Relaxed structures from a DFT study of a neutral Bi atom on Si's site in H-covered Si(001)-2×1, strained by −3.0% in its plane

They can include metastable forms, forms that only their symmetry keeps from distorting, and reference structures, such as a clean host or a free molecule. Many lattices were held, and may come from another functional. Learned potentials proposed many of the starting structures, and made any amorphous part.

A slab (1 Bi, 48 H and 223 Si atoms, net moment 1 μB), relaxed in r2SCAN+rVV10 with the first 64 atoms held:
272
Lattice="14.9135 0 0 0 14.9135 0 0 0 32.5" pbc="T T F"
H 1.111 1.864 6
H 2.618 1.864 6
H 4.839 1.864 6
H 6.346 1.864 6
H 8.568 1.864 6
H 10.074 1.864 6
H 12.296 1.864 6
H 13.803 1.864 6
H 1.111 5.593 6
H 2.618 5.593 6
H 4.839 5.593 6
H 6.346 5.593 6
H 8.568 5.593 6
H 10.074 5.593 6
H 12.296 5.593 6
H 13.803 5.593 6
H 1.111 9.321 6
H 2.618 9.321 6
H 4.839 9.321 6
H 6.346 9.321 6
H 8.568 9.321 6
H 10.074 9.321 6
H 12.296 9.321 6
H 13.803 9.321 6
H 1.111 13.049 6
H 2.618 13.049 6
H 4.839 13.049 6
H 6.346 13.049 6
H 8.568 13.049 6
H 10.074 13.049 6
H 12.296 13.049 6
H 13.803 13.049 6
Si 0 1.864 6.993
Si 3.728 1.864 6.993
Si 7.457 1.864 6.993
Si 11.185 1.864 6.993
Si 0 5.593 6.993
Si 3.728 5.593 6.993
Si 7.457 5.593 6.993
Si 11.185 5.593 6.993
Si 0 9.321 6.993
Si 3.728 9.321 6.993
Si 7.457 9.321 6.993
Si 11.185 9.321 6.993
Si 0 13.049 6.993
Si 3.728 13.049 6.993
Si 7.457 13.049 6.993
Si 11.185 13.049 6.993
Si 0 0 8.38
Si 3.728 0 8.38
Si 7.457 0 8.38
Si 11.185 0 8.38
Si 0 3.728 8.38
Si 3.728 3.728 8.38
Si 7.457 3.728 8.38
Si 11.185 3.728 8.38
Si 0 7.457 8.38
Si 3.728 7.457 8.38
Si 7.457 7.457 8.38
Si 11.185 7.457 8.38
Si 0 11.185 8.38
Si 3.728 11.185 8.38
Si 7.457 11.185 8.38
Si 11.185 11.185 8.38
Si 1.865 0 9.763
Si 5.592 0 9.769
Si 9.322 0 9.762
Si 13.048 0 9.769
Si 1.864 3.728 9.763
Si 5.593 3.729 9.769
Si 9.321 3.728 9.762
Si 13.049 3.728 9.769
Si 1.865 7.457 9.762
Si 5.592 7.457 9.768
Si 9.322 7.456 9.762
Si 13.048 7.456 9.768
Si 1.865 11.185 9.763
Si 5.593 11.184 9.769
Si 9.321 11.185 9.762
Si 13.049 11.185 9.769
Si 1.864 1.863 11.147
Si 9.32 1.864 11.146
Si 1.865 5.592 11.146
Si 9.321 5.592 11.146
Si 1.865 9.32 11.146
Si 9.321 9.32 11.146
Si 1.865 13.05 11.147
Si 9.321 13.049 11.146
Si 5.592 1.864 11.157
Si 13.047 1.864 11.157
Si 5.592 5.593 11.158
Si 13.048 5.593 11.157
Si 5.592 9.32 11.158
Si 13.048 9.32 11.157
Si 5.592 13.048 11.157
Si 13.047 13.049 11.157
Si 0.004 1.863 12.537
Si 3.723 1.863 12.54
Si 7.462 1.863 12.538
Si 11.177 1.864 12.54
Si 0.005 5.592 12.537
Si 3.722 5.592 12.539
Si 7.463 5.592 12.538
Si 11.177 5.592 12.539
Si 0.005 9.319 12.537
Si 3.722 9.32 12.54
Si 7.463 9.319 12.538
Si 11.177 9.32 12.539
Si 0.005 13.049 12.537
Si 3.723 13.049 12.54
Si 7.463 13.048 12.538
Si 11.177 13.048 12.54
Si 0.005 -0.001 13.925
Si 3.722 -0.001 13.927
Si 7.466 -0.001 13.925
Si 11.171 -0.001 13.926
Si 0.008 3.728 13.924
Si 3.715 3.728 13.926
Si 7.466 3.728 13.925
Si 11.17 3.728 13.926
Si 0.009 7.455 13.925
Si 3.718 7.456 13.927
Si 7.467 7.456 13.926
Si 11.172 7.456 13.927
Si 0.008 11.183 13.924
Si 3.715 11.184 13.926
Si 7.466 11.183 13.925
Si 11.17 11.184 13.926
Si 9.317 -0.001 15.334
Si 13.043 -0.001 15.295
Si 1.86 3.728 15.333
Si 5.591 3.727 15.291
Si 9.317 3.728 15.337
Si 13.046 3.728 15.29
Si 1.863 7.455 15.332
Si 5.593 7.455 15.294
Si 9.319 7.456 15.336
Si 13.047 7.455 15.292
Si 1.861 11.183 15.333
Si 5.591 11.183 15.292
Si 9.318 11.183 15.336
Si 13.047 11.183 15.29
Si 1.863 14.912 15.325
Si 5.597 14.912 15.298
Si 1.863 1.859 16.721
Si 5.597 1.866 16.674
Si 9.318 1.863 16.73
Si 13.044 1.866 16.671
Si 1.863 5.593 16.729
Si 5.593 5.59 16.672
Si 9.318 5.593 16.733
Si 13.047 5.59 16.67
Si 1.863 9.318 16.729
Si 5.593 9.32 16.673
Si 9.318 9.319 16.734
Si 13.047 9.32 16.67
Si 5.597 13.044 16.674
Si 9.318 13.048 16.73
Si 13.043 13.045 16.671
Si 1.864 13.051 16.721
Si 3.756 1.859 18.079
Si 7.43 1.87 18.096
Si 11.209 1.867 18.09
Si 14.884 1.858 18.078
Si 3.758 5.591 18.087
Si 7.425 5.591 18.094
Si 11.214 5.59 18.089
Si 14.881 5.593 18.086
Si 3.757 9.318 18.087
Si 7.425 9.319 18.094
Si 11.214 9.32 18.089
Si 14.881 9.318 18.086
Si 3.756 13.05 18.08
Si 7.43 13.04 18.096
Si 11.209 13.043 18.091
Si 14.884 13.052 18.078
Si 3.77 3.721 19.466
Si 7.42 3.734 19.491
Si 11.218 3.731 19.483
Si 14.876 3.721 19.461
Si 3.774 7.454 19.477
Si 7.407 7.455 19.484
Si 11.235 7.455 19.476
Si 14.867 7.455 19.477
Si 3.77 11.188 19.466
Si 7.42 11.175 19.492
Si 11.218 11.18 19.483
Si 14.876 11.19 19.461
Si 3.771 14.911 19.469
Si 7.41 14.911 19.473
Si 11.233 14.912 19.47
Si 14.867 14.912 19.471
Si 1.865 3.727 20.771
Si 9.321 3.755 20.813
Si 1.864 7.455 20.776
Si 9.326 7.455 20.773
Si 1.865 11.183 20.771
Si 9.321 11.154 20.813
Si 1.863 14.912 20.77
Si 9.324 14.911 20.765
Si 5.584 3.721 20.94
Si 13.058 3.71 20.925
Si 5.584 11.187 20.941
Si 13.057 11.2 20.925
Si 5.588 14.911 20.943
Si 13.05 14.911 20.947
Si 5.588 7.454 20.958
Si 13.049 7.455 20.954
Si 1.863 1.862 22.127
Si 9.322 1.86 22.127
Si 1.868 5.589 22.131
Si 1.868 9.321 22.132
Si 1.863 13.048 22.127
Si 9.323 13.05 22.127
Si 9.325 5.634 22.18
Si 9.325 9.275 22.18
Si 13.064 5.564 22.339
Si 13.064 9.346 22.339
Si 5.588 1.859 22.362
Si 13.05 1.862 22.364
Si 5.58 5.578 22.362
Si 5.58 9.331 22.362
Si 5.588 13.05 22.362
Si 13.05 13.048 22.365
Si 7.549 1.844 23.631
Si 0.094 1.862 23.64
Si 3.633 1.862 23.639
Si 11.091 1.86 23.638
Si 0.09 5.583 23.631
Si 7.524 5.571 23.643
Si 0.09 9.328 23.632
Si 7.524 9.338 23.644
Si 11.13 9.344 23.65
Si 0.094 13.048 23.64
Si 3.633 13.049 23.639
Si 7.549 13.065 23.631
Si 11.091 13.05 23.639
Si 3.633 5.595 23.653
Si 11.13 5.566 23.65
Si 3.633 9.315 23.653
Si 3.058 -0.001 24.903
Si 0.667 3.726 24.904
Si 3.059 3.725 24.906
Si 8.115 3.705 24.886
Si 10.508 3.714 24.912
Si 0.638 7.455 24.887
Si 3.03 7.455 24.914
Si 10.999 7.456 24.945
Si 0.668 11.184 24.905
Si 3.06 11.186 24.906
Si 8.116 11.205 24.886
Si 10.508 11.196 24.913
Si 0.666 14.912 24.906
Si 8.125 14.911 24.908
Si 10.517 14.912 24.905
Bi 7.647 7.455 25.516
H 5.808 7.457 25.585
H 11.798 7.456 26.205
H 3.64 -0.001 26.277
H 11.101 -0.001 26.278
H 0.082 3.728 26.277
H 3.638 3.719 26.281
H 7.533 3.709 26.261
H 11.082 3.704 26.289
H 0.053 7.455 26.259
H 3.537 7.455 26.315
H 0.084 11.183 26.277
H 3.639 11.192 26.281
H 7.534 11.201 26.261
H 11.083 11.206 26.289
H 0.085 14.912 26.28
H 7.54 14.911 26.28

A slab (1 Bi, 48 H and 223 Si atoms, net moment 1 μB), relaxed in r2SCAN+rVV10 with the first 64 atoms held:
272
Lattice="14.9135 0 0 0 14.9135 0 0 0 32.5" pbc="T T F"
H 1.111 1.864 6
H 2.618 1.864 6
H 4.839 1.864 6
H 6.346 1.864 6
H 8.568 1.864 6
H 10.074 1.864 6
H 12.296 1.864 6
H 13.803 1.864 6
H 1.111 5.593 6
H 2.618 5.593 6
H 4.839 5.593 6
H 6.346 5.593 6
H 8.568 5.593 6
H 10.074 5.593 6
H 12.296 5.593 6
H 13.803 5.593 6
H 1.111 9.321 6
H 2.618 9.321 6
H 4.839 9.321 6
H 6.346 9.321 6
H 8.568 9.321 6
H 10.074 9.321 6
H 12.296 9.321 6
H 13.803 9.321 6
H 1.111 13.049 6
H 2.618 13.049 6
H 4.839 13.049 6
H 6.346 13.049 6
H 8.568 13.049 6
H 10.074 13.049 6
H 12.296 13.049 6
H 13.803 13.049 6
Si 0 1.864 6.993
Si 3.728 1.864 6.993
Si 7.457 1.864 6.993
Si 11.185 1.864 6.993
Si 0 5.593 6.993
Si 3.728 5.593 6.993
Si 7.457 5.593 6.993
Si 11.185 5.593 6.993
Si 0 9.321 6.993
Si 3.728 9.321 6.993
Si 7.457 9.321 6.993
Si 11.185 9.321 6.993
Si 0 13.049 6.993
Si 3.728 13.049 6.993
Si 7.457 13.049 6.993
Si 11.185 13.049 6.993
Si 0 0 8.38
Si 3.728 0 8.38
Si 7.457 0 8.38
Si 11.185 0 8.38
Si 0 3.728 8.38
Si 3.728 3.728 8.38
Si 7.457 3.728 8.38
Si 11.185 3.728 8.38
Si 0 7.457 8.38
Si 3.728 7.457 8.38
Si 7.457 7.457 8.38
Si 11.185 7.457 8.38
Si 0 11.185 8.38
Si 3.728 11.185 8.38
Si 7.457 11.185 8.38
Si 11.185 11.185 8.38
Si 1.865 -0.001 9.763
Si 5.592 0 9.768
Si 9.322 0 9.762
Si 13.048 0.002 9.767
Si 1.864 3.728 9.763
Si 5.593 3.728 9.768
Si 9.321 3.728 9.762
Si 13.049 3.728 9.769
Si 1.865 7.457 9.763
Si 5.592 7.456 9.768
Si 9.322 7.456 9.762
Si 13.048 7.457 9.768
Si 1.864 11.186 9.763
Si 5.593 11.184 9.768
Si 9.321 11.185 9.762
Si 13.048 11.184 9.768
Si 1.865 1.864 11.147
Si 9.321 1.864 11.146
Si 1.864 5.593 11.147
Si 9.321 5.592 11.146
Si 1.865 9.321 11.147
Si 9.321 9.321 11.146
Si 1.862 13.049 11.149
Si 9.32 13.049 11.145
Si 5.593 1.864 11.157
Si 13.049 1.864 11.158
Si 5.592 5.592 11.157
Si 13.047 5.593 11.156
Si 5.593 9.32 11.156
Si 13.049 9.321 11.158
Si 5.592 13.049 11.156
Si 13.044 13.05 11.152
Si 0.006 1.864 12.539
Si 3.724 1.863 12.539
Si 7.464 1.863 12.538
Si 11.177 1.864 12.54
Si 0.003 5.593 12.537
Si 3.722 5.593 12.539
Si 7.463 5.592 12.538
Si 11.177 5.593 12.539
Si 0.006 9.321 12.539
Si 3.724 9.32 12.538
Si 7.464 9.32 12.538
Si 11.177 9.321 12.54
Si 3.724 13.049 12.539
Si 7.463 13.049 12.538
Si 11.176 13.05 12.537
Si 14.911 13.05 12.534
Si 3.722 0 13.926
Si 7.468 -0.001 13.925
Si 11.171 -0.001 13.925
Si 0.006 3.73 13.925
Si 3.717 3.728 13.925
Si 7.466 3.728 13.925
Si 11.171 3.729 13.926
Si 0.007 7.456 13.926
Si 3.719 7.457 13.926
Si 7.467 7.456 13.926
Si 11.171 7.456 13.927
Si 0.003 11.188 13.922
Si 3.721 11.184 13.924
Si 7.467 11.184 13.925
Si 11.171 11.186 13.925
Si 0.004 14.911 13.924
Si 5.597 -0.001 15.297
Si 13.043 0.003 15.294
Si 1.862 3.73 15.329
Si 5.592 3.728 15.292
Si 9.318 3.728 15.336
Si 13.045 3.729 15.293
Si 1.863 7.457 15.33
Si 5.593 7.457 15.293
Si 9.319 7.455 15.337
Si 13.044 7.455 15.294
Si 1.861 11.194 15.32
Si 5.596 11.185 15.295
Si 9.319 11.185 15.336
Si 13.042 11.181 15.293
Si 1.862 14.907 15.323
Si 9.319 14.911 15.336
Si 1.852 1.857 16.709
Si 5.594 1.866 16.673
Si 9.319 1.863 16.731
Si 13.034 1.868 16.676
Si 1.866 5.593 16.726
Si 5.593 5.592 16.671
Si 9.32 5.591 16.734
Si 13.042 5.592 16.676
Si 1.852 9.332 16.708
Si 5.594 9.32 16.673
Si 9.319 9.32 16.731
Si 13.034 9.316 16.676
Si 1.886 13.049 16.726
Si 5.605 13.048 16.677
Si 9.324 13.048 16.733
Si 13.057 13.048 16.667
Si 3.743 1.85 18.064
Si 7.43 1.863 18.094
Si 11.202 1.876 18.105
Si 14.877 1.859 18.075
Si 3.76 5.593 18.088
Si 7.426 5.589 18.093
Si 11.209 5.592 18.101
Si 14.884 5.591 18.082
Si 3.741 9.339 18.062
Si 7.43 9.319 18.094
Si 11.202 9.307 18.106
Si 14.878 9.323 18.075
Si 3.778 13.049 18.099
Si 7.436 13.047 18.103
Si 11.223 13.048 18.083
Si 14.902 13.047 18.069
Si 3.748 3.706 19.449
Si 3.747 7.481 19.446
Si 3.796 0.008 19.482
Si 7.427 0.003 19.488
Si 7.419 3.728 19.482
Si 11.199 3.741 19.508
Si 14.854 3.722 19.461
Si 11.198 7.442 19.509
Si 7.418 7.451 19.481
Si 14.854 7.461 19.462
Si 3.796 11.179 19.482
Si 7.427 11.177 19.488
Si 11.244 11.185 19.472
Si 14.892 11.188 19.458
Si 11.243 14.912 19.47
Si 14.891 14.906 19.458
Si 1.881 -0.001 20.769
Si 9.343 0.003 20.781
Si 1.846 3.718 20.761
Si 9.293 3.754 20.841
Si 9.291 7.424 20.842
Si 1.847 7.464 20.761
Si 1.882 11.185 20.77
Si 9.343 11.177 20.782
Si 5.567 3.679 20.899
Si 13.044 3.727 20.944
Si 5.566 7.506 20.897
Si 13.043 7.454 20.946
Si 13.078 11.194 20.924
Si 13.076 14.898 20.923
Si 5.614 0.014 20.97
Si 5.615 11.17 20.969
Si 1.887 1.861 22.126
Si 1.776 5.591 22.099
Si 1.889 9.321 22.127
Si 1.885 13.049 22.128
Si 9.345 13.046 22.13
Si 9.363 1.861 22.152
Si 5.377 5.595 22.16
Si 9.361 9.318 22.152
Si 13.092 1.843 22.332
Si 9.248 5.588 22.268
Si 13.092 9.337 22.335
Si 5.63 1.881 22.405
Si 13.009 5.589 22.365
Si 5.629 9.303 22.406
Si 5.609 13.048 22.37
Si 13.077 13.046 22.353
Si 11.165 1.834 23.629
Si 0.116 1.856 23.631
Si 3.652 1.866 23.649
Si 0.042 5.592 23.645
Si 3.547 5.591 23.575
Si 0.117 9.326 23.632
Si 11.163 9.34 23.629
Si 0.115 13.048 23.637
Si 3.652 13.048 23.644
Si 7.573 13.047 23.633
Si 11.125 13.044 23.63
Si 7.614 1.839 23.676
Si 11.086 5.585 23.694
Si 3.652 9.315 23.65
Si 7.612 9.341 23.678
Bi 7.266 5.587 24.138
Si 0.655 3.728 24.895
Si 3.049 3.739 24.882
Si 3.048 7.441 24.883
Si 0.655 7.454 24.896
Si 0.684 11.185 24.904
Si 3.076 11.184 24.908
Si 8.166 11.214 24.909
Si 10.557 11.189 24.904
Si 0.684 14.911 24.904
Si 3.076 14.912 24.909
Si 8.17 14.88 24.908
Si 10.56 14.899 24.903
Si 10.708 3.668 24.961
Si 10.706 7.505 24.959
Si 8.383 3.419 25.191
Si 8.38 7.756 25.188
H 3.646 3.794 26.249
H 3.646 7.383 26.25
H 0.1 0.001 26.277
H 0.084 3.713 26.273
H 11.399 3.662 26.283
H 0.083 7.471 26.274
H 11.393 7.513 26.283
H 0.1 11.183 26.276
H 3.654 11.186 26.283
H 7.589 11.209 26.284
H 11.143 11.193 26.276
H 3.655 14.911 26.284
H 7.592 14.887 26.283
H 11.145 14.896 26.276
H 7.87 3.245 26.579
H 7.867 7.924 26.577

A slab (1 Bi, 48 H and 223 Si atoms, net moment 1 μB), relaxed in r2SCAN+rVV10 with the first 64 atoms held:
272
Lattice="14.9135 0 0 0 14.9135 0 0 0 32.5" pbc="T T F"
H 1.111 1.864 6
H 2.618 1.864 6
H 4.839 1.864 6
H 6.346 1.864 6
H 8.568 1.864 6
H 10.074 1.864 6
H 12.296 1.864 6
H 13.803 1.864 6
H 1.111 5.593 6
H 2.618 5.593 6
H 4.839 5.593 6
H 6.346 5.593 6
H 8.568 5.593 6
H 10.074 5.593 6
H 12.296 5.593 6
H 13.803 5.593 6
H 1.111 9.321 6
H 2.618 9.321 6
H 4.839 9.321 6
H 6.346 9.321 6
H 8.568 9.321 6
H 10.074 9.321 6
H 12.296 9.321 6
H 13.803 9.321 6
H 1.111 13.049 6
H 2.618 13.049 6
H 4.839 13.049 6
H 6.346 13.049 6
H 8.568 13.049 6
H 10.074 13.049 6
H 12.296 13.049 6
H 13.803 13.049 6
Si 0 1.864 6.993
Si 3.728 1.864 6.993
Si 7.457 1.864 6.993
Si 11.185 1.864 6.993
Si 0 5.593 6.993
Si 3.728 5.593 6.993
Si 7.457 5.593 6.993
Si 11.185 5.593 6.993
Si 0 9.321 6.993
Si 3.728 9.321 6.993
Si 7.457 9.321 6.993
Si 11.185 9.321 6.993
Si 0 13.049 6.993
Si 3.728 13.049 6.993
Si 7.457 13.049 6.993
Si 11.185 13.049 6.993
Si 0 0 8.38
Si 3.728 0 8.38
Si 7.457 0 8.38
Si 11.185 0 8.38
Si 0 3.728 8.38
Si 3.728 3.728 8.38
Si 7.457 3.728 8.38
Si 11.185 3.728 8.38
Si 0 7.457 8.38
Si 3.728 7.457 8.38
Si 7.457 7.457 8.38
Si 11.185 7.457 8.38
Si 0 11.185 8.38
Si 3.728 11.185 8.38
Si 7.457 11.185 8.38
Si 11.185 11.185 8.38
Si 1.865 0 9.763
Si 5.592 0.001 9.768
Si 9.322 0 9.763
Si 13.049 0.002 9.766
Si 1.864 3.728 9.763
Si 5.592 3.729 9.768
Si 9.321 3.728 9.763
Si 13.049 3.728 9.768
Si 1.865 7.457 9.763
Si 5.592 7.457 9.768
Si 9.322 7.457 9.763
Si 13.048 7.457 9.768
Si 1.864 11.186 9.763
Si 5.592 11.185 9.768
Si 9.321 11.186 9.763
Si 13.049 11.183 9.767
Si 1.864 1.864 11.148
Si 9.322 1.864 11.147
Si 1.864 5.593 11.147
Si 9.321 5.592 11.147
Si 1.864 9.322 11.148
Si 9.321 9.321 11.147
Si 1.864 13.049 11.148
Si 9.321 13.05 11.148
Si 13.048 13.049 11.149
Si 5.592 1.865 11.157
Si 13.049 1.864 11.157
Si 5.591 5.593 11.157
Si 13.048 5.592 11.156
Si 5.592 9.32 11.157
Si 13.048 9.32 11.158
Si 5.591 13.05 11.156
Si 0.005 1.865 12.54
Si 3.722 1.864 12.54
Si 7.462 1.865 12.539
Si 11.179 1.863 12.541
Si 0.004 5.594 12.538
Si 3.722 5.593 12.54
Si 7.462 5.593 12.539
Si 11.179 5.592 12.54
Si 0.004 9.322 12.539
Si 3.722 9.321 12.54
Si 7.461 9.322 12.539
Si 11.178 9.32 12.541
Si 3.723 13.049 12.54
Si 11.183 13.049 12.535
Si 0 13.051 12.534
Si 7.46 13.051 12.539
Si 3.719 0 13.928
Si 7.464 0.002 13.927
Si 0.006 3.73 13.927
Si 3.715 3.729 13.927
Si 7.464 3.729 13.926
Si 11.172 3.728 13.928
Si 0.007 7.457 13.928
Si 3.717 7.456 13.927
Si 7.465 7.457 13.926
Si 11.175 7.455 13.929
Si 0.003 11.189 13.923
Si 3.717 11.185 13.927
Si 7.462 11.186 13.926
Si 11.176 11.188 13.924
Si 0.005 14.911 13.924
Si 11.178 14.91 13.925
Si 5.591 0.001 15.3
Si 13.048 0.003 15.299
Si 1.86 3.73 15.332
Si 5.59 3.728 15.294
Si 9.318 3.727 15.333
Si 13.046 3.73 15.297
Si 1.862 7.458 15.333
Si 5.591 7.458 15.295
Si 9.319 7.456 15.333
Si 13.048 7.456 15.298
Si 1.857 11.194 15.325
Si 5.589 11.186 15.298
Si 9.32 11.192 15.325
Si 13.046 11.183 15.298
Si 1.86 14.908 15.326
Si 9.322 14.906 15.326
Si 1.852 1.859 16.716
Si 5.591 1.868 16.679
Si 9.33 1.855 16.717
Si 13.047 1.869 16.68
Si 1.861 5.595 16.73
Si 5.591 5.593 16.674
Si 9.319 5.591 16.73
Si 13.047 5.593 16.678
Si 1.85 9.332 16.716
Si 5.59 9.319 16.679
Si 9.328 9.328 16.715
Si 13.047 9.318 16.681
Si 5.59 13.05 16.682
Si 9.312 13.048 16.731
Si 13.047 13.049 16.673
Si 1.868 13.051 16.73
Si 7.441 1.845 18.077
Si 3.74 1.852 18.078
Si 11.209 1.869 18.095
Si 14.885 1.867 18.094
Si 3.757 5.595 18.091
Si 7.424 5.589 18.091
Si 11.209 5.594 18.095
Si 14.885 5.59 18.095
Si 3.739 9.342 18.076
Si 7.44 9.335 18.078
Si 11.207 9.32 18.095
Si 14.884 9.318 18.095
Si 7.422 13.046 18.103
Si 14.887 13.048 18.083
Si 3.757 13.053 18.103
Si 11.206 13.052 18.083
Si 3.773 0.007 19.493
Si 7.409 0 19.492
Si 11.222 -0.001 19.474
Si 3.731 3.716 19.457
Si 7.452 3.71 19.455
Si 11.222 3.734 19.487
Si 14.873 3.731 19.488
Si 3.729 7.476 19.453
Si 7.45 7.469 19.457
Si 11.222 7.454 19.488
Si 14.873 7.451 19.486
Si 3.771 11.186 19.492
Si 7.406 11.18 19.492
Si 11.221 11.191 19.473
Si 14.872 11.187 19.474
Si 14.873 14.909 19.472
Si 1.861 0 20.787
Si 9.32 0.001 20.788
Si 5.593 3.526 20.824
Si 1.858 3.732 20.813
Si 9.323 3.732 20.812
Si 1.858 7.452 20.811
Si 9.323 7.451 20.812
Si 5.588 7.659 20.823
Si 1.859 11.185 20.787
Si 9.319 11.186 20.785
Si 13.047 7.458 20.95
Si 13.047 11.198 20.93
Si 13.048 14.902 20.93
Si 13.048 3.728 20.95
Si 5.589 11.196 20.972
Si 5.591 14.905 20.973
Si 1.86 13.05 22.144
Si 9.318 13.049 22.143
Si 1.854 1.86 22.154
Si 9.325 1.861 22.155
Si 1.826 5.593 22.187
Si 9.355 5.591 22.188
Si 1.854 9.324 22.152
Si 9.323 9.326 22.151
Si 13.047 1.846 22.341
Si 13.047 9.341 22.34
Si 5.591 1.833 22.423
Si 13.047 5.593 22.366
Si 5.587 9.353 22.421
Si 5.59 13.05 22.392
Si 13.048 13.05 22.362
Bi 5.59 5.593 22.461
Si 0.065 1.847 23.642
Si 11.117 1.843 23.641
Si 0.064 9.344 23.64
Si 11.114 9.339 23.637
Si 11.096 13.047 23.643
Si 0.084 13.053 23.647
Si 3.611 1.868 23.68
Si 7.57 1.869 23.684
Si 0.048 5.595 23.684
Si 11.133 5.59 23.686
Si 3.609 9.314 23.681
Si 7.567 9.316 23.678
Si 3.628 13.049 23.658
Si 7.551 13.049 23.66
Si 3.406 5.593 23.889
Si 7.775 5.59 23.889
Si 0.562 3.699 24.942
Si 10.621 3.694 24.944
Si 0.559 7.491 24.941
Si 10.618 7.489 24.94
Si 0.65 11.194 24.918
Si 3.042 11.193 24.926
Si 8.137 11.192 24.927
Si 10.529 11.19 24.915
Si 0.652 14.909 24.92
Si 3.044 14.904 24.928
Si 8.14 14.904 24.929
Si 10.531 14.904 24.917
Si 2.946 3.648 25.033
Si 8.237 3.648 25.037
Si 2.942 7.536 25.034
Si 8.234 7.536 25.031
H 0.066 0 26.292
H 11.249 3.677 26.297
H 14.85 3.686 26.296
H 11.244 7.505 26.294
H 14.845 7.507 26.295
H 0.064 11.191 26.29
H 3.617 11.189 26.303
H 7.563 11.189 26.304
H 11.116 11.184 26.287
H 3.621 14.907 26.304
H 7.566 14.908 26.306
H 11.119 14.905 26.288
H 3.51 3.622 26.412
H 7.673 3.623 26.417
H 3.507 7.562 26.414
H 7.67 7.564 26.41
